Computed values

According to r2SCAN with hybrid band edges, an a-Si0.5Y0.5O1.07N0.46/4H-SiC gate stack (remark: a learned potential made the glass; this method failed a lab check: barrier for electrons) has an electron barrier of 1.51 eV.
At the DFT-r2SCAN level, La3Ti4O12 (space group Im-3) shows a density of 5.60 g/cm³, an energy above competing phases of 23 meV/atom, a cohesive energy of 6.96 eV/atom and a states at Fermi level of 0.23 per eV per atom.
According to HSE06 + spin-orbit coupling, the ZnSe–AlP heterointerface on GaAs0.33P0.67(110) has a hole barrier from the first layer into the second of 0.159 eV, a computed first layer's gap of 2.33 eV and a computed second layer's gap of 2.21 eV.
According to r2SCAN+rVV10 with HSE06 band edges, zircon-type HfSiO4(101) covered by cubic Mg2Ge(110) has a valence offset (film less substrate) of 5.09 eV and a conduction offset (film less substrate) of -1.78 eV.
At the r2SCAN+rVV10 with HSE06 band edges level, the fcc Au(100)/orthorhombic SrHfO3(010) interface (remark: this method failed a lab check: a barrier's change between two metals on one substrate) shows an electron barrier of 2.85 eV and a hole barrier of 2.90 eV.
According to r2SCAN+rVV10 with HSE06 band edges, P4mm BaTiO3(110) on R-3m Bi2Se3(0001) has a valence offset (film less substrate) of -1.07 eV and a conduction offset (film less substrate) of 2.00 eV.
According to HSE06 + spin-orbit coupling, GaAs0.8125P0.1875/AlAs on GaAs(001) has an electron barrier from the first layer into the second of -0.0131 eV, a hole barrier from the first layer into the second of 0.525 eV, a computed first layer's gap of 1.46 eV and a computed second layer's gap of 1.97 eV.
At the r2SCAN+rVV10 level, a film of cubic HfN(100) on tetragonal MgF2(100) shows a shortest distance across of 2.12 Å and an interface dipole of -1.42 eV.